[r²SCAN] NiSbO₂ [C222₁, No. 20], +3% strain along [100], no Poisson relaxation: mean distance to the nearest neighbour = 2.019 Å, shortest distance from O to its first shell of neighbours = 2.017 Å, longest distance from O to its first shell of neighbours = 2.309 Å
[r²SCAN+SOC] TaNbV₂N₄ [Pmm2, No. 25]: formation energy = -1.3 eV/atom